Calculated properties

compound, method, remark, activation energy from the adsorbed reactant [eV]
NH2NH(a) → NH2(a) + NH(a) on the ruthenium (10-15) surface, RPBE//rev-vdW-DF2, -, 0.59
"H-transfer step from adsorbed CHNH2 to the Mo(110) surface, CHNH2* → CHNH* + H*", r²SCAN+rVV10//rev-vdW-DF2, the same calculation in rev-vdW-DF2 missed its lab check, 0.76